Simulation summary

* CdZnS2 (space group R3m, No. 160), (11-20) surface plane, film thickness 8.0 Å: PBE0@PBE E_vac − E_CBM 3.50 eV
* BeZn3S3Se (space group P3m1, No. 156), (11-20) surface plane, film thickness 9.4 Å: GGA-PBEsol E_vac − E_CBM 3.32 eV
* W3SeS5, 2D sheet: HSE (remark: doubtful) E_vac − E_CBM 3.87 eV
* Ga4AlP5, (100) film, about 9 Å thick ({310} on the underlying cubic axes), with B for the outermost Ga: PBE+D3 E_vac − E_CBM 4.70 eV
* As2Se3 (space group P2_1/c, No. 14), 2D sheet, layer count 2: DFT-LDA E_vac − E_CBM 4.30 eV
* rock-salt AgCl (space group Fm-3m), (001) surface, 10.9 Å film: PBE0@PBE E_vac − E_CBM 3.78 eV [expt.: AgCl (Fm-3m): electron affinity 3 eV]
* hexagonal GaP, (11-20) surface plane, film thickness 5.8 Å: PBEsol+D3(BJ) E_vac − E_CBM 4.54 eV [expt.: GaP (F-43m): electron affinity 4 eV (300 K)]
* Sn3SeTe2 (space group P-3m1, No. 164), (10-10) surface plane, film thickness 15.1 Å: PW91 E_vac − E_CBM 4.07 eV
* CdHgSTe (space group P3m1), (11-20) surface, 8.7 Å film: GGA-PBEsol E_vac − E_CBM 4.46 eV
* chalcopyrite CuGaSe2 (space group I-42d, No. 122), (1 1 0) surface plane, film thickness 4.0 Å: DFT-LDA E_vac − E_CBM 4.10 eV [expt.: CuGaSe2 (I-42d): electron affinity 4 eV]
* rh-In2O3, (0001) surface plane, film thickness 9.7 Å: r²SCAN E_vac − E_CBM 4.86 eV [expt.: In2O3 (Ia-3): electron affinity 4.3 eV]
* LaGaO3, (100) film, about 8 Å thick, with Se for the outermost O: GGA-PBEsol E_vac − E_CBM 4.75 eV
* HfZrS4 (space group P2/m), sheet, 2 layers: DFT-LDA E_vac − E_CBM 5.51 eV
* InAlSbBi (space group R3m, No. 160), (11-20) surface plane, film thickness 4.6 Å: HSE E_vac − E_CBM 3.50 eV
* layered hexagonal AlN (space group P63/mmc), (0001) surface, 8.4 Å film: GGA-PBEsol E_vac − E_CBM 2.04 eV [expt.: AlN (P63mc): electron affinity 1.9 eV]
* chalcopyrite AgInSe2 (space group I-42d, No. 122), (1 1 0) surface plane, film thickness 6.6 Å: HSE E_vac − E_CBM 4.07 eV